{"formula": "hexagonal Nb₃Co₂In₃", "sg": "P6̄2m", "xc": "r2SCAN", "remark": "without LO-TO splitting", "highest-frequency Γ mode without LO–TO splitting [cm^-1]": 213}
{"formula": "rhombohedral Mg₂Hg₅S₇", "sg": "R3m", "case": "under +1.5% shear between [0001] and [11̄00]", "xc": "PET-OMAD-S (machine-learned potential)", "remark": "without LO-TO splitting", "highest-frequency Γ mode without LO–TO splitting [cm^-1]": 356}